First-principles data

formula  symmetry  system  theory  binding energy of a single interstitial N atom [eV]  relaxation volume Ω_rel of an interstitial nitrogen atom [Å^3]  ΔM_tot of the cell on adding one N atom [μB]
Zr5O2N  C2/c  interstitial N  DFT-r2SCAN  3.19  1.0  0.00
HfGe  Pnma  interstitial N atom  DFT-PBEsol  -0.14  8.9  0.00